Calculations on Dy3Rh7Si4 (C2/m, No. 12) with DFT-r2SCAN yield an atomic volume of 16.0 Å³ per atom.